compound & space group & case & theory & remark & result & observed \\
\hline
MoN2 & No. 194 & - & HSE & - & theoretical bandgap 1.58 eV & - \\
Sr6Lu17AgO32 & No. 6 & - & HSE & - & ΔHf -3.36 eV atom⁻¹ & - \\
BaThAs2 & Fd-3m & - & r²SCAN+rVV10 & - & total magnetic moment per atom 0.00 Bohr magnetons per atom & - \\
GaPO4 & No. 20 & - & r²SCAN0 & - & total magnetic moment per atom 0.00 Bohr magnetons per atom & - \\
GaAlO3 & No. 148 & - & GGA-PBE & - & mean atomic volume 9.4 Å³/atom & - \\
Y4As2Te3 & No. 166 & - & HSE & - & theoretical minimum direct energy gap 1.23 eV & - \\
Li3B3N4 & No. 57 & - & r²SCANh & - & total magnetic moment per atom 0.00 Bohr magnetons per atom & - \\
KAuO2 & No. 47 & - & r²SCAN & - & ρ_calc 7.01 g/cm^3; atomisation energy per atom 3.40 eV atom⁻¹ & density 7.06 g/cm³ (X-ray powder diffraction) \\
Be3Nb2S6 & No. 6 & - & a learned potential, on a structure that the potential relaxed and DFT didn't & - & mean atomic volume of the structure optimised with a machine-learned potential and not with DFT 15.67 Å³/atom; formation energy from a machine-learning potential on its own relaxed structure without DFT relaxation -1.226 eV atom⁻¹; MLP-predicted formation energy with respect to competing phases for a structure relaxed by the MLP only, without DFT 81 meV/atom & - \\
PbLuO2F & No. 62 & compare: mixture & RPBE & - & volume calculated with the RPBE functional 21.04 Å³/atom; RPBE formation energy -2.556 eV atom⁻¹ & - \\
LaYNi4 & No. 216 & - & GGA-PBEsol & - & ρ_calc 8.39 g/cm^3; N(EF) 0.44 per eV per atom & - \\
TcMnAs & No. 189 & - & r²SCAN & - & ΔHf -0.30 eV atom⁻¹ & - \\
ZnMnF6 & R-3 & - & r²SCAN+U & - & decomposition energy per F2 released 3.44 eV per molecule; mass loss as F2 in the first decomposition step 8.1 % & - \\
Rb3BAs2 & No. 15 & - & r²SCAN+rVV10 & - & ΔHf -0.50 eV atom⁻¹ & - \\
double perovskite Ca2GaTaO6 & - & - & r²SCAN & - & total magnetic moment per atom 0.00 Bohr magnetons per atom & - \\
sanguite (KCuCl3) & No. 14 & - & r²SCAN+rVV10 & - & total magnetic moment per atom 0.00 Bohr magnetons per atom & - \\
monoclinic CoAs2 & - & - & r²SCAN & - & ρ_calc 7.54 g/cm^3; ΔE vs. competing phases -24 meV/atom; atomisation energy per atom 3.77 eV atom⁻¹ & density 7.479 g/cm³ (monoclinic, 300 K) \\
CrB-type YSi & Cmcm & - & r²SCAN & - & bulk modulus B 93 GPa & - \\
Cs2CoO3 & No. 63 & - & r²SCAN+U & - & total magnetic moment per atom 0.00 Bohr magnetons per atom & - \\
KLiMoO4 & P213 & - & r²SCAN & - & ρ_calc 2.81 g/cm^3; ΔE vs. competing phases -1 meV/atom; atomisation energy per atom 5.08 eV atom⁻¹ & - \\
FeB-type YNi & No. 62 & - & GGA-PBE & - & bulk modulus B 78 GPa & - \\
CsPaF6 & No. 163 & - & r²SCAN+rVV10 & - & total magnetic moment per atom 0.00 Bohr magnetons per atom & - \\
TiPt3 & P63/mmc & - & GGA-PBE & - & bulk modulus B 235 GPa & - \\
GdPtSn & Pnma & - & r²SCAN & the magnetic order is undecided & largest atomic magnetic moment 7.08 Bohr magnetons; saturation magnetic polarisation Js 0.00 T; magnitude of the spin polarisation of the Fermi-level density of states 0.0 %; ferromagnetic stabilization energy relative to the lowest competing magnetic order -3 meV per magnetic atom & - \\